Simulation summary

Task: estimate the DFT (PBEsol) result for SiO2(100) [Pna21] (5.1 Å thick).
Answer: specific surface energy 0.70 J/m²
In experiments on SiO2 (phase not stated), the mean surface energy is 0.307 J/m² (silica).

Task: estimate the MACE-MPA-0 (machine-learned potential) result for the (11-20) surface of ScCrC2 [P63/mmc] (4.9 Å film).
Answer: specific surface energy 2.28 J/m²

Q: What does MACE-MPA-0 (machine-learned potential) give for the (001) surface of Mg2LaNi [Cmcm] (16.5 Å film)?
A: The specific surface energy is 0.99 J/m².

Q: What does MACE-MPA-0 (machine-learned potential) give for the (001) surface plane of MoRuNi intermetallic [C2/m] (18.0 Å thick)?
A: The specific surface energy is 2.92 J/m².

Q: What does EAM (force field) give for L10 CuAu(110) [P4/mmm] (6.0 Å thick)?
A: The specific surface energy is 1.41 J/m².

Q: What does MACE-MPA-0 (machine-learned potential) give for the (010) surface plane of HfWO4 (hafnium tungsten oxide) [Cmmm] (10.4 Å thick)?
A: The specific surface energy is 0.99 J/m².

Q: What does PW91 give for the (010) surface of TiAlAs [Fdd2] (11.1 Å film) (remark: doubtful: it includes the strain energy of another functional's geometry)?
A: The specific surface energy is 1.46 J/m².

Q: What does optB88-vdW give for the (111) surface plane of La3Mg intermetallic [Pm-3m] (8.7 Å thick) (remark: doubtful: it includes the strain energy of another functional's geometry)?
A: The specific surface energy is 0.96 J/m².

Q: What does DFT (r2SCAN) give for WSiO4(110) [I41md] (4.3 Å thick)?
A: The specific surface energy is 0.96 J/m².

Q: What does DFT (LDA) give for the (010) surface of TiWAl4 [Amm2] (9.6 Å film) (remark: doubtful: it includes the strain energy of another functional's geometry)?
A: The specific surface energy is 1.97 J/m².

Task: estimate the PET-OMat-S (machine-learned potential) result for the (100) surface plane of Mn2RuGe (manganese ruthenium germanide) [Ama2] (6.1 Å thick).
Answer: specific surface energy 1.73 J/m²

Task: estimate the DFT (PBEsol) result for orthorhombic Ni3Ta(100) (4.2 Å thick) (remark: doubtful: it includes the strain energy of another functional's geometry).
Answer: specific surface energy 2.80 J/m²